DFT results

We ran rev-vdW-DF2 on an ordered monolayer of the phosphonic acid C6H7O3P (R-PO(OH)2 → RPO3* + H2, R = phenyl) on clean Cu(111) (4.55 molecules per nm², 2 per cell) and found that its mean number of bonds to the surface is 6 per molecule and its mean bond length from the molecule's O to the surface's Cu is 2.10 Å.